| formula | space group | theory | ΔE_mix vs. Fm-3m Ca₆HfS₈ and Fm-3m Ca₆HfSe₈ [meV atom⁻¹] |
|---|---|---|---|
| HfCa₆Se₂S₆ | Fm-3m, cubic | DFT (LDA) | 13.90 |